DFT results

crystal; symmetry; theory; remark; result
NaTaO2; P63/mmc; PBEsol; -; "hole effective mass (harmonic mean over directions) 0.629 mₑ; G_H 113.3 GPa; Young's modulus (Voigt–Reuss–Hill average) 276.6 GPa; single-crystal elastic constant C11 411.4 GPa; single-crystal elastic constant C12 112.2 GPa"
CdLiPTe4; I-4, No. 82; BEEF-vdW; -; hole effective mass (harmonic mean over directions) 0.610 mₑ
SnSi5C6; Pmm2, No. 25; TASK; -; hole effective mass (harmonic mean over directions) 0.570 mₑ
Y2BaO4; Fd-3m, No. 227; vdW-DF-cx; -; hole effective mass (harmonic mean over directions) 1.415 mₑ
Ba3SrCa4Sn4; Pm; GLLB-SC; -; hole effective mass (harmonic mean over directions) 0.413 mₑ
wurtz-stannite GaCd2AgSe4; Pmn2_1, No. 31; SG4; -; hole effective mass (harmonic mean over directions) 0.169 mₑ
Ga2CaSb2O7; R32, No. 155; r2SCAN+rVV10; doubtful; hole effective mass (harmonic mean over directions) 1.391 mₑ
LuInNb2O8; Cm; PBEsol; -; "hole effective mass (harmonic mean over directions) 3.466 mₑ; G_H 42.99 GPa; Young's modulus (Voigt–Reuss–Hill average) 118.2 GPa; Hill-averaged Poisson ratio 0.374; longitudinal wave velocity of the polycrystalline aggregate 6.083 km/s"
Hf4SnO9; C2, No. 5; r²SCAN; doubtful: two programs disagree under PBEsol; hole effective mass (harmonic mean over directions) 2.353 mₑ
SnCsP; R3m, No. 160; PBEsol; -; "hole effective mass (harmonic mean over directions) 0.336 mₑ; G_H 18.08 GPa; Young's modulus (Voigt–Reuss–Hill average) 45.00 GPa; single-crystal elastic constant C11 55.40 GPa; single-crystal elastic constant C12 19.59 GPa"
Al5P4Sb; I-4, No. 82; PBEsol; -; "hole effective mass (harmonic mean over directions) 0.328 mₑ; G_H 41.58 GPa; Young's modulus (Voigt–Reuss–Hill average) 106.0 GPa; single-crystal elastic constant C11 125.3 GPa; single-crystal elastic constant C12 50.48 GPa"
La3Au3Sb2AsH3; R3; PBEsol; doubtful: the gap is so narrow that the bands may be inverted; hole effective mass (harmonic mean over directions) 0.158 mₑ
ScWN3; R3c; MVS; doubtful; hole effective mass (harmonic mean over directions) 1.405 mₑ
MgCa2Se3; Immm, No. 71; TASK; -; "hole effective mass (harmonic mean over directions) 0.502 mₑ; median optical transition energy E_med 7.641 eV"
VYS4; I4_1/amd, No. 141; MS2; -; hole effective mass (harmonic mean over directions) 1.192 mₑ
Ru3Ti2P2; R3m, No. 160; PBEsol; -; "hole effective mass (harmonic mean over directions) 0.363 mₑ; G_H 85.80 GPa; Young's modulus (Voigt–Reuss–Hill average) 229.1 GPa; single-crystal elastic constant C11 363.3 GPa; single-crystal elastic constant C12 166.6 GPa"
Li2RbP; R-3m, No. 166; MN15-L; -; hole effective mass (harmonic mean over directions) 0.556 mₑ
Pb5S4Se; R-3m, No. 166; N12; doubtful; hole effective mass (harmonic mean over directions) 0.149 mₑ
La4SeS3Po2; Cm, No. 8; PBEsol; -; "hole effective mass (harmonic mean over directions) 0.453 mₑ; G_H 22.18 GPa; Young's modulus (Voigt–Reuss–Hill average) 58.62 GPa; maximum zone-centre vibrational frequency of the computational cell 260.2 1/cm; energy relative to the composition-weighted average of La2S2Po and La2Se2Po in their P-3m1 forms 5.996 meV/atom; Hill-averaged Poisson ratio 0.321"
Rb2ZnGeS4; I-42m; optB86b-vdW; -; hole effective mass (harmonic mean over directions) 0.785 mₑ
AlSc2N3; P2_1/m, No. 11; PBEsol; -; "hole effective mass (harmonic mean over directions) 0.424 mₑ; G_H 155.0 GPa; Young's modulus (Voigt–Reuss–Hill average) 377.3 GPa; Hill-averaged Poisson ratio 0.217; longitudinal wave velocity of the polycrystalline aggregate 10.01 km/s"
AlTlCu2OSe3; P1, No. 1; HSE06; doubtful; hole effective mass (harmonic mean over directions) 0.657 mₑ
CaN6; P2_1/m, No. 11; vdW-DF; -; hole effective mass (harmonic mean over directions) 3.342 mₑ
InLuYF7; Amm2, No. 38; PBEsol; -; hole effective mass (harmonic mean over directions) 3.853 mₑ